Q: What does LDA give for rhombohedral sodium azide (biaxial ε∥ = +0.8%, (0001) plane)?
A: The energy relative to the unstrained cell is 0.244 meV/atom and the mean in-plane stress, positive in tension is 0.350 GPa.

Task: estimate the BKS (force field) result for rutile-type silicon(IV) oxide (uniaxial [100] strain of +2%).
Answer: energy relative to the unstrained cell 4.825 meV/atom and uniaxial stress, positive in tension 10.11 GPa

Q: What does PBEsol give for cubic gold (Au) [Fm-3m] (biaxial ε∥ = +3%, (110) plane) (remark: doubtful)?
A: The energy relative to the unstrained cell is 17.43 meV/atom.

Task: estimate the LAK result for zinc-blende AlAs [F-43m] (+2.25% uniaxial strain along [111]).
Answer: energy relative to the unstrained cell 5.211 meV/atom and uniaxial stress, positive in tension 3.152 GPa

Q: What does CHGNet 0.3.0 (machine-learned potential) give for alpha-germanium(II) telluride [R3m] (biaxial ε∥ = +1%, (11-20) plane)?
A: The energy relative to the unstrained cell is 0.322 meV/atom and the mean in-plane stress, positive in tension is 0.179 GPa.

Q: What does PET-OMat-S (machine-learned potential) give for fcc niobium dihydride (uniaxial [001] strain of +2.4%)?
A: The energy relative to the unstrained cell is 2.161 meV/atom and the uniaxial stress, positive in tension is 3.829 GPa.

Task: estimate the PBE result for trigonal InAlN2 [P3m1] (biaxial ε∥ = -2.4%, (10-10) plane).
Answer: energy relative to the unstrained cell 14.76 meV/atom and mean in-plane stress, positive in tension -7.506 GPa

Task: estimate the PET-MAD-S 1.6 (machine-learned potential) result for ScInN2 [P-4m2] (+1% biaxial strain in the (001) plane).
Answer: energy relative to the unstrained cell 1.188 meV/atom and mean in-plane stress, positive in tension 1.242 GPa

Task: estimate the LDA result for orthorhombic carborundum (SiC) [Cmmm] (strained +6.75% in shear between [010] and [100]).
Answer: energy relative to the unstrained cell 2.914 meV/atom and shear stress 1.046 GPa

Task: estimate the MACE-MPA-0 (machine-learned potential) result for cubic boron nitride (BN) [F-43m] (biaxial ε∥ = -0.5%, (001) plane).
Answer: energy relative to the unstrained cell 0.693 meV/atom and mean in-plane stress, positive in tension -3.777 GPa

Q: What does PBE give for Al2PAs [P3m1] (+2.4% biaxial strain in the (0001) plane)?
A: The energy relative to the unstrained cell is 12.92 meV/atom and the mean in-plane stress, positive in tension is 3.753 GPa.

Q: What does GFN1-xTB (tight binding) give for wurtzite gallium mononitride [P6_3mc] (uniaxial [0001] strain of -3%)?
A: The energy relative to the unstrained cell is 6.824 meV/atom and the uniaxial stress, positive in tension is -5.620 GPa.